First-principles data

Crystal  Symmetry  Method  Remark  Result
Ba2GePd6Pt  C2/m  r²SCAN  -  cell volume per atom 21.8 Å3/atom
Cu2Ga2YZr  P-6m2  r²SCAN  -  average QTAIM charge of Y 1.70 e; average QTAIM charge of Zr 1.48 e; average QTAIM charge of Cu -0.81 e; average QTAIM charge of Ga -0.78 e
CoLa6RuSn2  I4/mmm  r²SCAN  -  calculated Eg^SOC 0.00 eV
AsCd4KP2  R-3m  r2SCAN+rVV10  -  energy above the hull (EAH) 0.0 meV/atom; E_coh 2.36 eV per atom; crystallographic density Dx 5.26 g/cc
CdClSbSe2  C2/m  HSE  -  calculated band gap 1.85 eV
Ag5Te4Y  Immm  r2SCAN+rVV10  -  nearest-neighbour bond length d(Ag–Te) 2.80 angstrom; nearest-neighbour bond length d(Y–Te) 3.12 angstrom
Tl3TiOF5  P1  r2SCAN shifted to the HSE06 gap  -  n∞ 1.89; ε∞ 3.58; optical constant n at 589 nm 1.94; static electronic birefringence 0.113; birefringence Δn at 589 nm 0.128; V-number 26
O9P2Sr2Te  P-1  r²SCAN  -  45 component of the elastic stiffness tensor in Voigt notation -4.7 GPa; 46 component of the elastic stiffness tensor in Voigt notation 8.9 GPa; 56 component of the elastic stiffness tensor in Voigt notation -1.6 GPa
B2C2Lu  P4/mbm  r²SCAN  metallic, and in good metals electrons carry most of the heat  electron thermal conductivity ke at 300 K (WF law) 38 W m-1 K-1; bulk modulus divided by modulus of rigidity 1.50; longitudinal wave velocity 6.94 km/s; shear-wave speed cs 4.12 km/s; vm 4.57 km/s; ΘD 638 K; minimum lattice thermal conductivity 1.9 W m-1 K-1
AgO8Ru2Sr  C2/m  r²SCAN  elastically unstable  crystallographic density Dx 4.42 g/cc
AuBa4  I4_1/amd  r²SCAN  -  nearest-neighbour bond length d(Ba–Au) 3.21 angstrom
Al2CuNiRh4  P4/mmm  r²SCAN  -  unscreened free-electron (Drude) plasma energy 4.87 eV; smallest principal Drude plasma energy ħω_p 4.80 eV; lowest volume plasmon energy Ep 19.22 eV; plasmonic FOM (−Re ε/Im ε) at 633 nm 0.08; solar absorptance of an opaque sample 39 %; visible light transmittance of a 10 nm film 20 %